Compound & Symmetry & Method & Result \\
\hline
orthorhombic SrBiF$_5$ & No. 57 & r2SCAN shifted to the HSE06 gap & refractive index extrapolated to infinite wavelength 1.63; ε$_∞$ 2.65; n at 589 nm 1.64; Δn (long-wavelength limit) 0.034; birefringence Δn at 589 nm 0.036; ν$_d$ 53 \\
rhombohedral Ga$_2$SnBr$_6$ & No. 146 & r2SCAN+rVV10 shifted to the HSE06 gap & refractive index extrapolated to infinite wavelength 2.10; ε$_∞$ 4.40; n at 589 nm 2.20; Δn (long-wavelength limit) 0.031; birefringence Δn at 589 nm 0.056; ν$_d$ 13 \\
Cs2PbCl3F & Immm & r2SCAN+rVV10 shifted to the HSE06 gap & refractive index extrapolated to infinite wavelength 1.75; ε$_∞$ 3.06; n at 589 nm 1.80; Δn (long-wavelength limit) 0.136; birefringence Δn at 589 nm 0.171; ν$_d$ 21 \\
triclinic Rb$_2$Ag(BF$_4$)F$_2$ & No. 1 & r2SCAN shifted to the HSE06 gap & refractive index extrapolated to infinite wavelength 1.45; ε$_∞$ 2.11; n at 589 nm 1.46; Δn (long-wavelength limit) 0.003; birefringence Δn at 589 nm 0.003; ν$_d$ 76 \\
orthorhombic TlPbI$_3$ & No. 63 & r2SCAN shifted to the HSE06 gap + spin-orbit coupling & refractive index extrapolated to infinite wavelength 2.60; ε$_∞$ 6.78; n at 589 nm 3.04; Δn (long-wavelength limit) 0.100; birefringence Δn at 589 nm 0.181; direct absorption onset at α = 1 μm⁻¹ 2.17 eV \\
triclinic CaBiO(PO$_4$) & No. 2 & r2SCAN shifted to the HSE06 gap + spin-orbit coupling & refractive index extrapolated to infinite wavelength 1.89; ε$_∞$ 3.58; n at 589 nm 1.93; Δn (long-wavelength limit) 0.048; birefringence Δn at 589 nm 0.054; ν$_d$ 30 \\
Pt3IrO8 & P63mc & r2SCAN shifted to the HSE06 gap & refractive index extrapolated to infinite wavelength 3.05; ε$_∞$ 9.28; n at 589 nm 2.35; Δn (long-wavelength limit) 0.260; birefringence Δn at 589 nm 0.451; direct absorption onset at α = 1 μm⁻¹ 1.51 eV \\
C7H6Cl2OS & P212121 & r2SCAN+rVV10 shifted to the HSE06 gap & refractive index extrapolated to infinite wavelength 1.79; ε$_∞$ 3.20; n at 589 nm 1.83; Δn (long-wavelength limit) 0.127; birefringence Δn at 589 nm 0.142; ν$_d$ 25 \\
monoclinic CaLaO$_2$(O$_2$) & No. 8 & r2SCAN shifted to the HSE06 gap & refractive index extrapolated to infinite wavelength 2.01; ε$_∞$ 4.03; n at 589 nm 2.82; Δn (long-wavelength limit) 0.162; birefringence Δn at 589 nm 0.245; direct absorption onset at α = 1 μm⁻¹ 1.96 eV \\
orthorhombic MgFeCrO$_4$ & No. 74 & r2SCAN+U shifted to the HSE06 gap & refractive index extrapolated to infinite wavelength 2.03; ε$_∞$ 4.12; n at 589 nm 2.10; Δn (long-wavelength limit) 0.016; birefringence Δn at 589 nm 0.026; direct absorption onset at α = 1 μm⁻¹ 3.06 eV \\
Pu2Cl3F2 & C2/m & r2SCAN shifted to the HSE06 gap & refractive index extrapolated to infinite wavelength 3.43; ε$_∞$ 11.8; n at 589 nm 1.91; Δn (long-wavelength limit) 3.221; birefringence Δn at 589 nm 0.407; direct absorption onset at α = 1 μm⁻¹ 0.38 eV \\
orthorhombic K$_3$PaSe$_4$ & No. 65 & r2SCAN+rVV10 shifted to the HSE06 gap & refractive index extrapolated to infinite wavelength 2.18; ε$_∞$ 4.77; n at 589 nm 2.35; Δn (long-wavelength limit) 0.232; birefringence Δn at 589 nm 0.306; direct absorption onset at α = 1 μm⁻¹ 2.61 eV \\